## monoclinic Mo2S2SeTe [C2/m]
r2SCAN+D3(BJ) results
formation energy from the elements: -0.8 eV/atom

## cubic Mn3Si [Fm-3m], Pd substituting for Si, substituted fraction x = 1/8
PBEsol results
remark: doubtful
DOS within ~0.4 eV of EF: 0.986 states/eV per atom
spin polarisation of the electronic states near the Fermi level: 63.68 %
total spin magnetic moment of the cell: 5.068 Bohr magnetons
maximum atom-resolved spin moment: 2.186 Bohr magnetons

## tetragonal Al2RhIr3W2 [I4mm]
HSE06 results
polycrystalline P-wave velocity: 5.778 km s⁻¹
transverse acoustic velocity vT in polycrystalline form: 3.347 km s⁻¹
Debye temperature from elastic constants: 459.7 K

## AlB2, (11-20) film, about 8 Å thick, with Sc for the outermost Al
PBEsol results
DOS within ~0.2 eV of EF: 0.249 states/eV per atom

## Na2UO3 [C2/m]
optB86b-vdW+U+SOC results
maximum atom-resolved spin moment: 1.805 Bohr magnetons
maximum magnitude of the site-projected orbital moment: 2.081 Bohr magnetons

## β-As2Te3 [R-3m], atomically thin sheet, N = 2 layers
MVS results
directional harmonic mean hole mass ⟨1/mh*⟩⁻¹: 1.598 m0

## monoclinic SrHOBr [C2/m], (010) face, 8.5 Å thick layer
HISS results
calculated Eg: 6.0 eV

## trigonal Hf3S3Se2Te [P3m1], neutral antisite Se on the Te sublattice, pure-element reservoirs, 36-atom supercell
r2SCAN+D3(BJ) results
formation energy E_f: -0.9 eV

## Sn7Ge7Si2 [P3m1], Ga substituting for Ge (site 3 of 7), 1 in 21
SevenNet-l3i5+D3(BJ) (machine-learned potential) results
substitution energy: 0.1 eV

## tetragonal Al3Mo4 [I4/mmm], Pb substituting for Al (next to 8 Al and 6 Mo), substituted fraction x = 1/15
PBEsol results
substitution energy: 1.9 eV

## orthorhombic Ga4Mo7TaC4 [Aem2], distant pair
PBEsol results
DOS within ~0.4 eV of EF: 0.572 states/eV per atom
pair association energy (negative favors association): 0.018 eV

## tetragonal W8V [I4/mmm], (100) face, 4.7 Å thick layer
HSE06 results
calculated Eg: 0.0 eV